DFT results

Within DFT-PBEsol, LaYSiGeO7 in #1 ((010) biaxial strain, ε = +2.4%) is found to have a me* of 0.50 m₀. GaAlO3 in R3c (-3% biaxial strain in the (0001) plane) was studied in PBE+D3(BJ), where its me* equals 0.35 m₀.